Simulation summary

Au<sub>3</sub>P<sub>2</sub> (01-12) [R-3m, rhombohedral] by r2SCAN meta-GGA -> surface energy 0.92 J m⁻²